- monoclinic IGZO (InGaZnO4) [P2/m], Ca interstitial migration, with its cations ordered, path: the lowest for long-range travel along one line, charge +2: r2SCAN meta-GGA (remark: a rival form or path lies close; not checked against measurements) ΔP_min, lowest principal value of the transition-state elastic dipole tensor less the orientational average of the ground-state one (P > 0 for expansion) -1.6 eV, ΔP2 (ΔP1 ≤ ΔP2 ≤ ΔP3), principal values of the saddle-point elastic dipole minus the orientation-averaged ground-state dipole, positive = expansive 1.1 eV, largest principal value of the saddle-point elastic dipole tensor relative to the orientationally averaged ground-state dipole tensor (positive for lattice expansion) 1.3 eV